Calculated properties

compound & symmetry & system & method & remark & result \\
\hline
MoP & P3m1 & As substituting for P, 1 in 18 & rev-vdW-DF2 & - & density of states within about 0.4 eV of the Fermi level 0.384 states/eV per atom \\
(010) LaCu2InO4 surface & C2/m & film 7.3 angstroms in thickness & GGA-PBE & - & mean distance to the nearest neighbour 1.921 Å; distance between the film's outermost nuclei 5.458 Å; shortest distance between two atoms 1.812 Å \\
SnSb2Se2Te2 & R3m & - & LDA+SOC & doubtful: the gap is so narrow that the bands may be crossed or inverted & calculated band gap 0.13 eV \\
VCl3 & R-3 & sheet, 2 layers & PBE+D3(BJ) & - & cleavage energy 0.24 J/m2 \\